According to vdW-DF2, H2S on W(110) bearing a (2×1) half layer of O at threefold sites (coverage 0.88 per nm², intact) (remark: at best metastable, as a reacted form is lower in r2SCAN+rVV10) has a shortest bond from adsorbate S to surface W of 2.79 Å.